First-principles data

When Sc on Hf's site next to a vacancy of O in monoclinic HfO2 (P21/c) (charge 0, spin 1/2, on the O site with 3 Hf at a mean 2.08 Å, about C1 symmetry, nucleus: O with 2 Hf at 2.02 to 2.04 Å and 1 Sc at 2.12 Å, 3.65 Å from the atom with the most spin) is calculated with HSE06, the isotropic ¹⁷O hyperfine coupling a is -9.09 MHz, the axial ¹⁷O hyperfine coupling b (A∥ = a + 2b) is -2.40 MHz, the quadrupole coupling eQVzz/h of ¹⁷O is 0.84 MHz, the field-gradient asymmetry η is 0.48, the net spin on the atom (in its Voronoi cell) is 0.035 electrons and the net s spin on the atom (in its PAW sphere) is 0.001 electrons. We ran r2SCAN on HSE06 geometries on a Nb atom occupying a Mg lattice site in rock-salt MgO (charge +2, spin 1/2, about D4h symmetry, nucleus: O with 1 Nb at 2.09 Å and 5 Mg at 2.15 to 2.17 Å, 2.09 Å from the atom with the most spin, mean of 4 alike) (remark: in a test radical the isotropic part was over 25% off the all-electron value) and found that its isotropic ¹⁷O hyperfine coupling a is -6.83 MHz and its axial ¹⁷O hyperfine coupling b (A∥ = a + 2b) is -7.73 MHz. When a Ta atom occupying a Zr lattice site in m-ZrO2 (charge 0, spin 1/2, about C1 symmetry, nucleus: O with 1 Ta at 2.15 Å and 3 Zr at 2.18 to 2.29 Å, 2.15 Å from the atom with the most spin) is calculated with PBEsol on HSE06 geometries, the isotropic ¹⁷O hyperfine coupling a is 1.89 MHz, the axial ¹⁷O hyperfine coupling b (A∥ = a + 2b) is -3.50 MHz, the quadrupole coupling eQVzz/h of ¹⁷O is -1.14 MHz and the net spin on the atom (in its Voronoi cell) is 0.038 electrons. When an O vacancy neighboring a Si atom occupying a Ge lattice site in rutile GeO2 (charge +1, spin 1/2, about C2v symmetry, nucleus: O with 3 Ge at 1.88 to 1.90 Å, 1.88 Å from the atom with the most spin, mean of 2 alike) is calculated with HSE06 (remark: this charge is never the stable one), the isotropic ¹⁷O hyperfine coupling a is -25.1 MHz, the axial ¹⁷O hyperfine coupling b (A∥ = a + 2b) is -4.04 MHz, the quadrupole coupling eQVzz/h of ¹⁷O is 8.36 MHz, the field-gradient asymmetry η is 0.06, the net spin on the atom (in its Voronoi cell) is 0.026 electrons and the net s spin on the atom (in its PAW sphere) is 0.003 electrons. When a Co atom occupying an In lattice site in c-In2O3 (charge -1, spin 3/2, on the In site with 6 O at a mean 2.19 Å, about C2 symmetry, nucleus: O with 3 In at 2.11 to 2.19 Å and 1 Co at 2.21 Å, 2.21 Å from the atom with the most spin, mean of 2 alike) is calculated with PBEsol on HSE06 geometries, the isotropic ¹⁷O hyperfine coupling a is -11.5 MHz, the axial ¹⁷O hyperfine coupling b (A∥ = a + 2b) is -3.41 MHz, the quadrupole coupling eQVzz/h of ¹⁷O is -1.38 MHz and the net spin on the atom (in its Voronoi cell) is 0.067 electrons. When a Zn atom occupying a Ga lattice site neighboring an Al atom occupying a Ga lattice site in beta-Ga2O3 (C2/m, no. 12) (charge +1, spin 1, on the Ga site with 4 O at a mean 1.84 Å and the Ga site with 6 O at a mean 2.00 Å, about C1 symmetry, nucleus: O with 3 Ga at 1.87 to 2.03 Å, 3.91 Å from the atom with the most spin) is calculated with DD-PBE0 on HSE06 geometries, the isotropic ¹⁷O hyperfine coupling a is -28.9 MHz, the axial ¹⁷O hyperfine coupling b (A∥ = a + 2b) is -20.6 MHz, the quadrupole coupling eQVzz/h of ¹⁷O is 1.12 MHz and the net spin on the atom (in its Voronoi cell) is 0.242 electrons. When La on Zr's site next to N on O's site in ZrSiO4 (I41/amd) (charge +1, spin 1/2, about C1 symmetry, nucleus: O with 1 Si at 1.60 Å and 2 Zr at 2.12 to 2.50 Å, 2.28 Å from the atom with the most spin) is calculated with PBEsol on HSE06 geometries (remark: a lower, rearranged state exists), the isotropic ¹⁷O hyperfine coupling a is -20.3 MHz, the axial ¹⁷O hyperfine coupling b (A∥ = a + 2b) is -21.2 MHz, the quadrupole coupling eQVzz/h of ¹⁷O is 3.36 MHz and the net spin on the atom (in its Voronoi cell) is 0.129 electrons. We ran DD-PBE0 on HSE06 geometries on a S atom occupying an O lattice site neighboring a Mg atom occupying a Si lattice site in α-quartz SiO2 (P3221, no. 154) (charge -1, spin 1/2, about C1 symmetry, nucleus: O with 2 Si at 1.61 Å, 3.08 Å from the atom with the most spin) and found that its isotropic ¹⁷O hyperfine coupling a is -2.76 MHz, its axial ¹⁷O hyperfine coupling b (A∥ = a + 2b) is -1.55 MHz, its quadrupole coupling eQVzz/h of ¹⁷O is -5.23 MHz and its net spin on the atom (in its Voronoi cell) is 0.009 electrons. When La on Zr's site next to W on Hf's site in HfZrO4 (Pc) (polar orthorhombic phase, Hf and Zr in alternate (001) planes, charge -1, spin 1, about C1 symmetry, nucleus: O with 1 W at 2.06 Å, 2 Zr at 2.14 to 2.25 Å and 1 Hf at 2.26 Å, 2.06 Å from the atom with the most spin) is calculated with HSE06, the isotropic ¹⁷O hyperfine coupling a is 0.31 MHz, the axial ¹⁷O hyperfine coupling b (A∥ = a + 2b) is 2.88 MHz, the quadrupole coupling eQVzz/h of ¹⁷O is -2.67 MHz, the field-gradient asymmetry η is 0.40, the net spin on the atom (in its Voronoi cell) is 0.069 electrons and the net p spin on the atom (in its PAW sphere) is 0.021 electrons. We ran HSE06 on a Ni atom occupying a Ti lattice site in anatase TiO2 (charge -2, spin 1, about D2d symmetry, nucleus: O with 2 Ti at 1.83 to 1.91 Å and 1 Ni at 2.01 Å, 2.01 Å from the atom with the most spin, mean of 4 alike) and found that its isotropic ¹⁷O hyperfine coupling a is -22.9 MHz, its axial ¹⁷O hyperfine coupling b (A∥ = a + 2b) is -2.94 MHz, its quadrupole coupling eQVzz/h of ¹⁷O is -1.19 MHz, its field-gradient asymmetry η is 0.15, its net spin on the atom (in its Voronoi cell) is 0.027 electrons and its net s spin on the atom (in its PAW sphere) is 0.005 electrons. When a Zr atom occupying an Al lattice site neighboring a La atom occupying an Al lattice site in α-Al2O3 (R-3c, no. 167) (charge +2, spin 1/2, about C1 symmetry, nucleus: O with 4 Al at 1.88 to 2.24 Å and 1 O at 2.09 Å, with the most spin) is calculated with HSE06, the isotropic ¹⁷O hyperfine coupling a is -58.9 MHz, the axial ¹⁷O hyperfine coupling b (A∥ = a + 2b) is -86.3 MHz, the quadrupole coupling eQVzz/h of ¹⁷O is -8.51 MHz, the field-gradient asymmetry η is 0.37, the net spin on the atom (in its Voronoi cell) is 0.523 electrons and the net s spin on the atom (in its PAW sphere) is 0.011 electrons. We ran HSE06 on a Ti atom occupying an Y lattice site in cubic Y2O3 (charge +2, spin 1/2, on the Y site with 6 O at a mean 2.28 Å, about C1 symmetry, nucleus: O with 1 Ti at 1.90 Å and 3 Y at 2.40 to 2.54 Å, 2.83 Å from the atom with the most spin) and found that its isotropic ¹⁷O hyperfine coupling a is -7.77 MHz, its axial ¹⁷O hyperfine coupling b (A∥ = a + 2b) is -8.59 MHz, its quadrupole coupling eQVzz/h of ¹⁷O is -1.60 MHz, its field-gradient asymmetry η is 0.71, its net spin on the atom (in its Voronoi cell) is 0.049 electrons and its net s spin on the atom (in its PAW sphere) is 0.001 electrons. When a Ni atom occupying a Hf lattice site in zircon-type HfSiO4 (charge 0, spin 1, about C1 symmetry, nucleus: O with 1 Si at 1.61 Å, 1 Ni at 2.02 Å and 1 Hf at 2.08 Å, 2.02 Å from the atom with the most spin) is calculated with DD-PBE0 on HSE06 geometries, the isotropic ¹⁷O hyperfine coupling a is -19.9 MHz, the axial ¹⁷O hyperfine coupling b (A∥ = a + 2b) is -5.59 MHz, the quadrupole coupling eQVzz/h of ¹⁷O is -3.24 MHz and the net spin on the atom (in its Voronoi cell) is 0.050 electrons. We ran PBEsol on HSE06 geometries on an O vacancy neighboring a Cu atom occupying a Zn lattice site in B4 ZnO (charge 0, spin 1/2, about Cs symmetry, nucleus: O with 1 Cu at 1.95 Å and 3 Zn at 1.97 to 2.00 Å, 1.95 Å from the atom with the most spin, mean of 2 alike) (remark: this charge is never the stable one; not a gapped ground state in this method) and found that its isotropic ¹⁷O hyperfine coupling a is -8.23 MHz, its axial ¹⁷O hyperfine coupling b (A∥ = a + 2b) is -8.10 MHz, its quadrupole coupling eQVzz/h of ¹⁷O is -1.03 MHz and its net spin on the atom (in its Voronoi cell) is 0.061 electrons. We ran DD-PBE0 on HSE06 geometries on N on O's site next to Zr on La's site in hexagonal La2O3 (P-3m1) (charge +3, spin 1/2, on the O site with 4 La at a mean 2.39 Å, about C1 symmetry, nucleus: O with 1 Zr at 2.14 Å and 4 La at 2.70 to 2.94 Å, 2.73 Å from the atom with the most spin) and found that its isotropic ¹⁷O hyperfine coupling a is -7.02 MHz, its axial ¹⁷O hyperfine coupling b (A∥ = a + 2b) is -4.08 MHz, its quadrupole coupling eQVzz/h of ¹⁷O is 1.21 MHz and its net spin on the atom (in its Voronoi cell) is 0.023 electrons.